Calculated properties

[r²SCAN] trigonal N2TiZr in P3m1: density of states within about 0.4 eV of the Fermi energy = 0.362 states/eV per atom
[optB86b-vdW] RuW3Ni2Ag2Al8 in Fmmm, on the lattice of RuW3Ni2Cu2Al8: density of states within about 0.4 eV of the Fermi energy = 0.433 states/eV per atom
[r2SCAN+rVV10] monoclinic Ni2S2SeSn in C2/m: density of states within about 0.4 eV of the Fermi energy = 0.522 states/eV per atom
[r²SCAN] AgCuHgGeSe4 in Ama2, +2.4% uniaxial strain along [100]: density of states within about 0.4 eV of the Fermi energy = 0.417 states/eV per atom, elastic strain energy = 1.689 meV atom⁻¹, applied uniaxial stress (σ > 0 for tension) = 0.971 GPa
[PBEsol] tetragonal CuPt6Sb in I4/mmm: density of states within about 0.4 eV of the Fermi energy = 0.743 states/eV per atom
[r²SCAN] Nb15Sn in Pm-3m: density of states within about 0.4 eV of the Fermi energy = 1.101 states/eV per atom
[vdW-DF2] Cr2ZrS4 in C2/m, spins alternating (010) planes: density of states within about 0.4 eV of the Fermi energy = 0.649 states/eV per atom, highest spin magnetic moment among all atomic sites = 2.918 μ_B
[r²SCAN] TiAl3Cu12 in Fmm2, +1% uniaxial strain along [100], other dimensions held: density of states within about 0.4 eV of the Fermi energy = 0.300 states/eV per atom, elastic strain energy = 0.913 meV atom⁻¹, applied uniaxial stress (σ > 0 for tension) = 2.716 GPa
[optPBE-vdW] monoclinic AgMgSe4Zn2 in C2: density of states within about 0.4 eV of the Fermi energy = 0.573 states/eV per atom
[v2-sregTM] tetragonal Fe2GeSbZr2 in I-42d, ferromagnetic: density of states within about 0.4 eV of the Fermi energy = 0.579 states/eV per atom, spin polarization near EF = -70.38 %, highest spin magnetic moment among all atomic sites = 1.584 μ_B
[HSE06+D3(BJ)] NbSn4S6Se4 in P3m1, +2.4% shear strain between [11-20] and [1-100]: density of states within about 0.4 eV of the Fermi energy = 0.123 states/eV per atom, elastic strain energy = 2.080 meV atom⁻¹, shearing stress = 1.271 GPa
[revTPSS] trigonal As2Ga2InN in P3m1: density of states within about 0.4 eV of the Fermi energy = 0.135 states/eV per atom
[LDA] La2AsSe in P4/mmm: density of states within about 0.4 eV of the Fermi energy = 0.435 states/eV per atom
[LDA] MgPt2Ni in P4/mmm, no spin: density of states within about 0.4 eV of the Fermi energy = 0.973 states/eV per atom
[OFR2] monoclinic Cu4GeNi2O10Si in Cm: density of states within about 0.4 eV of the Fermi energy = 0.292 states/eV per atom, spin polarization near EF = 5.53 %, highest spin magnetic moment among all atomic sites = 1.597 μ_B
[TM] triclinic AsCu2F8Sr in P-1 (remark: doubtful: the average over energy may be far from the value at the Fermi level itself, and can even change the other way): density of states within about 0.4 eV of the Fermi energy = 0.218 states/eV per atom
[PBEsol] rhombohedral B7N5P2 in R3m, +1.5% (11-20) biaxial strain, out-of-plane dimension fixed: density of states within about 0.4 eV of the Fermi energy = 0.072 states/eV per atom, elastic strain energy = 7.399 meV atom⁻¹, average in-plane normal stress (+ tensile, − compressive) = 10.73 GPa
[LDA] RuIr3O8 in Immm: density of states within about 0.4 eV of the Fermi energy = 0.482 states/eV per atom
[r²SCAN] orthorhombic Al3Au2GaMn2Rh4Ti4 in Fmm2, uniaxially strained by +1.5% along [010]: density of states within about 0.4 eV of the Fermi energy = 0.369 states/eV per atom, elastic strain energy = 2.121 meV atom⁻¹, applied uniaxial stress (σ > 0 for tension) = 3.038 GPa
[r²SCAN] Ga6C3N2 in R-3m: density of states within about 0.4 eV of the Fermi energy = 0.051 states/eV per atom, GH = 99.44 GPa, VRH-averaged elastic modulus E = 246.2 GPa, second-order elastic constant C11 = 317.6 GPa, second-order elastic constant C12 = 118.2 GPa, second-order elastic constant C13 = 63.32 GPa
[MS-PBEl] cubic Al12Mn in Im-3, uniaxially strained by -1.5% along [111]: density of states within about 0.4 eV of the Fermi energy = 0.268 states/eV per atom
[BEEF-vdW] orthorhombic La3Rh4Sn4 in Immm, using the La3Rh4Ge4 cell parameters: density of states within about 0.4 eV of the Fermi energy = 0.616 states/eV per atom
[PBEsol] CuMoO4-III, (001) biaxial strain, ε = +2%: density of states within about 0.4 eV of the Fermi energy = 0.338 states/eV per atom, highest spin magnetic moment among all atomic sites = 0.000 μ_B
[PBEsol] SrCa3Ru2Ga2 in Cm: density of states within about 0.4 eV of the Fermi energy = 0.677 states/eV per atom
[TASK] orthorhombic CoNi5Pt6 in Cmmm: density of states within about 0.4 eV of the Fermi energy = 1.011 states/eV per atom, spin polarization near EF = -69.02 %, highest spin magnetic moment among all atomic sites = 2.325 μ_B
[BLYP] orthorhombic CoHfSi in Pnma: density of states within about 0.4 eV of the Fermi energy = 0.680 states/eV per atom
[optB88-vdW] monoclinic Mo3S7SeV in Cm: density of states within about 0.4 eV of the Fermi energy = 0.308 states/eV per atom
[r²SCAN] tetragonal AlCo2Rh2Ti2Zn in P4mm: density of states within about 0.4 eV of the Fermi energy = 0.294 states/eV per atom, spin polarization near EF = 57.20 %, highest spin magnetic moment among all atomic sites = 1.049 μ_B, energy relative to the P-4m2 ordering = -57.48 meV atom⁻¹
[r²SCAN] tetragonal Al5CoNi3Pt in I4mm: density of states within about 0.4 eV of the Fermi energy = 0.483 states/eV per atom
[AM05] PdPb in Pnma: density of states within about 0.4 eV of the Fermi energy = 0.368 states/eV per atom
[r²SCAN] rhombohedral Bi3In3SSe7 in R3m, (11-20) biaxial strain, ε = +1.5%: density of states within about 0.4 eV of the Fermi energy = 0.242 states/eV per atom
[SCAN] tetragonal Fe3IO8Pb4 in P4/mmm, at 3 gigapascals: density of states within about 0.4 eV of the Fermi energy = 0.180 states/eV per atom, spin polarization near EF = -65.20 %, highest spin magnetic moment among all atomic sites = 4.094 μ_B